DFT results

## NiTi3O6 (R3), N_O center (site 1 of 2), 16.7% N
DFT-r2SCAN results
total magnetization of the cell: 1 μB
maximum site-projected spin moment: 1.100 μB

## Sc4BaSi3 (P4/mmm), Si_i (q = 0) center, 32-atom cell
DFT-r2SCAN results
max. displacement of host atoms: 0.098 Å

## PdK2F4 (I4/mmm)
revPBE results
atomic volume: 19 A^3/atom

## Se2SiO6 (P21/c)
SevenNet-l3i5 (machine-learned potential) results
incompressibility: 46 GPa